Calculated properties

## α-cristobalite SiO2(101) slab with a surface concentration of 4.9 F atoms per nm², ligand transfer F* + BF2Cl → Cl* + BF3, which hands Cl to a top Si atom (originally bonded to 3 O and 1 F), surface unit cell of 1.63 nm²
r2SCAN+rVV10 results
interatomic Cl-Si distance in the activated complex (bond made by the reaction): 2.31 angstrom
interatomic B-F distance in the activated complex (bond made by the reaction): 1.52 angstrom
B-Cl separation at the saddle point (bond broken in the reaction): 1.98 angstrom
F-Si separation at the saddle point (bond broken in the reaction): 1.87 angstrom
lower bound on ν‡, the imaginary frequency at the saddle point: 110 1/cm